Computed values

InSb (indium antimonide), (110) slab, 9.4 Å thin film by PBE+D3 (remark: doubtful: it includes the strain energy of another functional's geometry) → surface energy 0.49 J/m²
HfMoN$_2$ (hafnium molybdenum nitride) [#187], (11$\bar{2}$0) slab, 4.4 Å thin film by DFT (PBE) (remark: doubtful: it includes the strain energy of another functional's geometry) → surface energy 2.38 J/m²